compound, space group, system, theory, remark, result
MnGeS₃, "P2₁/c, #14", -, r²SCAN+rVV10, without LO-TO splitting, top zone-centre optical mode 445 cm-1
InPO₄ (indium phosphate), "I4₁/amd, #141", at 300 K, r2SCAN, -, "κ_lat (a axis) 7.0 W m⁻¹ K⁻¹; κL,b 7.0 W m⁻¹ K⁻¹; lattice part of the thermal conductivity along c 9.4 W m⁻¹ K⁻¹"
SrGaGeH, "P3m1, #156", -, r²SCAN + SOC, "The undoped crystal's own electrons and holes change the coefficient by 10 μV/K or more up to 10¹⁸ per cm³ at 900 K, and the second set's often at heavier doping and lower temperature too. Those values hang on the gap, and on giving electrons and holes the same relaxation time. r2SCAN usually makes a gap too narrow. HSE06 gives these bands a gap of 0.97 eV", undoped a-axis Seebeck coefficient at 600 K -229 uV/K; undoped a-axis Seebeck coefficient at 900 K -186 uV/K; intrinsic Seebeck coefficient along the c axis at 600 K -78 uV/K; intrinsic Seebeck coefficient along the c axis at 900 K -97 uV/K
Li2CoW2O8, P-1, at 300 K, r²SCAN+U, -, "κ_lat (a axis) 5.5 W m⁻¹ K⁻¹; κL,b 4.8 W m⁻¹ K⁻¹; lattice part of the thermal conductivity along c 4.4 W m⁻¹ K⁻¹"
Ba2Nb6O15(TeO3)2, C2/m, -, r2SCAN, -, calculated electronic band gap 2.7 eV
Al₂SbP, "P-4m2, #115", -, r²SCAN+rVV10 and r²SCAN, -, frequency of the strongest Raman-active phonon 375 cm-1; Raman peak area percent (strongest line) 74; Raman efficiency of the strongest peak 2300 ×10⁻⁹ per cm per sr; summed Raman efficiency ΣS_i (all peaks) 3100 ×10⁻⁹ per cm per sr; average high-frequency dielectric constant ε∞ 8.91
GaAlP₂, "P-4m2, #115", -, HSE06, -, ε∞ 8.05; index of refraction (n) 2.84; linear birefringence 0.002; sub-gap reflectivity R 0.229; electronic polarizability αe 13.7 Å³ per formula unit
Ba₂ZnSb₂, "Ibam, #72", conduction electrons, r²SCAN + SOC, "The undoped crystal's own electrons and holes change the coefficient by 10 μV/K or more up to 10¹⁹ per cm³ at 600 K and up to 10²⁰ at 900 K, and the second set's often at heavier doping and lower temperature too. Those values, of which some even have their sign reversed, hang on the gap, and on giving electrons and holes the same relaxation time. r2SCAN usually makes a gap too narrow. HSE06 gives these bands a gap of 0.58 eV", thermoelectric power (TEP) at 300 K with doping of 1e+18 per cubic centimetre -521 uV/K; thermoelectric power (TEP) at 300 K with doping of 1e+19 per cubic centimetre -327 uV/K; thermoelectric power (TEP) at 300 K with doping of 1e+20 per cubic centimetre -154 uV/K; thermoelectric power (TEP) at 300 K with doping of 1e+21 per cubic centimetre -45 uV/K
Cu₂Ga₂Se₃S, "C2, #5", -, r2SCAN, -, frequency of the strongest Raman-active phonon 205 cm-1; Raman peak area percent (strongest line) 43; Raman efficiency of the strongest peak 8800 ×10⁻⁹ per cm per sr; summed Raman efficiency ΣS_i (all peaks) 21000 ×10⁻⁹ per cm per sr; average high-frequency dielectric constant ε∞ 8.91
MgCrP2O7, C2, -, r²SCAN+U and HSE06, -, static k value 12
GdP (gadolinium phosphide), "Fm-3m, #225", -, r2SCAN, -, averaged Gd self-IFC 126 N/m; averaged P self-IFC 117 N/m
rhombohedral lanthanum nickel manganite, -, at 300 K, r²SCAN+U, -, median mean free path of heat carriers 3.9 nm; median group velocity vg of the heat carriers 2.5 km/s; median τ of heat-carrying phonons 1.9 ps